DFT results

H-terminated Si(111) (one H per top Si atom) with 0.9 HCl per nm² adsorbed, cell area 1.15 nm²
functional: rev-vdW-DF2//r2SCAN+rVV10
remark: a rebuilt layer, which a real surface needn't reach; r2SCAN+rVV10 missed its lab check on level shifts
shift of the vacuum level from the unmodified surface (against the potential deep in the slab): 0.31 eV

initially clean, siloxane-capped alpha-quartz SiO2(0001) after adsorption of 7.0 × 10¹⁴ HBr molecules/cm², cell area 1.44 nm²
functional: rev-vdW-DF2//r2SCAN+rVV10
remark: a rebuilt layer, which a real surface needn't reach
shift of the vacuum level from the unmodified surface (against the potential deep in the slab): 0.86 eV

initially bare AlN(10-10), after replacing 3.2 N per nm² by 3 Br each, 0.93 nm² cell
functional: RPBE//r2SCAN+rVV10
remark: a rebuilt layer, which a real surface needn't reach
shift of the vacuum level from the unmodified surface (against the potential deep in the slab): 1.07 eV

hydroxylated bixbyite Y2O3(111) (3.1 bridging OH/nm²) after adsorption of 2.1 HF/nm², cell area 1.94 nm²
functional: HSE06//r2SCAN+rVV10
shift of the vacuum level from the unmodified surface (against the potential deep in the slab): -0.62 eV

amorphous HfO2 with 5.0 F per nm² put in place of OH, relative to a starting surface with 6.7 OH per nm², cell area 1.20 nm²
functional: rev-vdW-DF2//r2SCAN+rVV10
remark: a rebuilt layer, which a real surface needn't reach; one patch of a glass that a learned potential made
shift of the vacuum level from the unmodified surface (against the potential deep in the slab): 1.36 eV

surface-fluorinated rutile-type SnO2(110) with initial F densities of 4.7 nm⁻² (terminal) and 4.7 nm⁻² (bridging), after HF adsorption to 4.7 nm⁻², cell area 1.29 nm²
functional: rev-vdW-DF2//r2SCAN+rVV10
remark: a rebuilt layer, which a real surface needn't reach; sensitive to the slab's thickness
shift of the vacuum level from the unmodified surface (against the potential deep in the slab): -0.30 eV

a rearranged form of fluorinated β-Ga2O3(010), with terminal F and bridging F, after adsorbing 1.5 HF per nm², 1.37 nm² cell
functional: r2SCAN+rVV10
remark: a rebuilt layer, which a real surface needn't reach
shift of the vacuum level from the unmodified surface (against the potential deep in the slab): -0.25 eV

a rearranged form of amorphous Si3N4 with NH2 and NH, after adsorbing 1.7 HF per nm², 1.16 nm² cell
functional: r2SCAN+rVV10
remark: a rebuilt layer, which a real surface needn't reach; one patch of a glass that a learned potential made
shift of the vacuum level from the unmodified surface (against the potential deep in the slab): -0.07 eV

O-modified H:Si0.5Ge0.5(100)-(2×1) (0.8 O adsorbed per nm², initially one H per dimer atom), cell area 1.23 nm²
functional: HSE06//r2SCAN+rVV10
remark: a rebuilt layer, which a real surface needn't reach; one random arrangement of the alloy; r2SCAN+rVV10 missed its lab check on level shifts
shift of the vacuum level from the unmodified surface (against the potential deep in the slab): 0.05 eV

initially clean amorphous InGaZnO4 with 5.2 adsorbed H atoms per nm², cell area 1.16 nm²
functional: rev-vdW-DF2//r2SCAN+rVV10
remark: a rebuilt layer, which a real surface needn't reach; one patch of a glass that a learned potential made
shift of the vacuum level from the unmodified surface (against the potential deep in the slab): -0.98 eV

fluorinated bixbyite In2O3(111), with 3.4 bridging F per nm², after replacing 1.7 O per nm² by 2 F each, 1.78 nm² cell
functional: HSE06//r2SCAN+rVV10
shift of the vacuum level from the unmodified surface (against the potential deep in the slab): 0.25 eV

initially bare rutile-phase TiO2(110) with O replaced by F (2 F per O) at an areal density of 7.8 O nm⁻², cell area 1.15 nm²
functional: rev-vdW-DF2//r2SCAN+rVV10
remark: a rebuilt layer, which a real surface needn't reach; sensitive to the slab's thickness
shift of the vacuum level from the unmodified surface (against the potential deep in the slab): 1.36 eV

initially unpassivated InP(110) with fluorine adsorbed to an areal density of 5.4 atoms/nm², cell area 1.47 nm²
functional: rev-vdW-DF2//r2SCAN+rVV10
remark: a rebuilt layer, which a real surface needn't reach; r2SCAN+rVV10 missed its lab check on level shifts
shift of the vacuum level from the unmodified surface (against the potential deep in the slab): 0.49 eV

hydroxylated wurtzite ZnO(0001) with 5.6 bridging OH per nm², after replacing 1.8 OH per nm² by F, cell area 1.08 nm²
functional: RPBE//r2SCAN+rVV10
remark: the polar slab has an unscreened field
shift of the vacuum level from the unmodified surface (against the potential deep in the slab): 0.78 eV

clean p(2×2)-reconstructed Ge(100) surface with asymmetric (buckled) dimers after uptake of 1.6 Br atoms/nm², cell area 1.28 nm²
functional: RPBE//r2SCAN+rVV10
remark: r2SCAN+rVV10 missed its lab check on level shifts
shift of the vacuum level from the unmodified surface (against the potential deep in the slab): 0.47 eV

(0001) face of 4H-SiC, each outermost silicon atom capped by one OH, after exchanging 6.1 OH per square nanometer for chlorine, cell area 0.98 nm²
functional: RPBE//r2SCAN+rVV10
remark: on the hexagonally stacked one of this polytype's two terraces; r2SCAN+rVV10 missed its lab check on level shifts; the starting surface has a lower form
shift of the vacuum level from the unmodified surface (against the potential deep in the slab): 0.73 eV

initially bare GaAs(110), after adsorbing 4.4 Cl per nm², 1.35 nm² cell
functional: rev-vdW-DF2//r2SCAN+rVV10
remark: a rebuilt layer, which a real surface needn't reach; r2SCAN+rVV10 missed its lab check on level shifts
shift of the vacuum level from the unmodified surface (against the potential deep in the slab): 0.83 eV

F/diamond(100), coverage 11.9 F nm⁻², adsorbed on the clean 2×1 reconstruction with symmetric dimers, cell area 1.01 nm²
functional: HSE06//r2SCAN+rVV10
remark: r2SCAN+rVV10 missed its lab check on level shifts; r2SCAN+rVV10's magnetism here may be an artefact
shift of the vacuum level from the unmodified surface (against the potential deep in the slab): 1.43 eV

rearranged configuration of the OH-covered amorphous Al2O3 surface after exchange of 5.4 OH groups per nm² for F, cell area 1.11 nm²
functional: RPBE//r2SCAN+rVV10
remark: a rebuilt layer, which a real surface needn't reach; one patch of a glass that a learned potential made
shift of the vacuum level from the unmodified surface (against the potential deep in the slab): 1.58 eV

a rearranged form of hydroxylated hexagonal La2O3(0001), with OH, after replacing 5.0 OH per nm² by Br, 1.20 nm² cell
functional: rev-vdW-DF2//r2SCAN+rVV10
remark: a rebuilt layer, which a real surface needn't reach
shift of the vacuum level from the unmodified surface (against the potential deep in the slab): 2.56 eV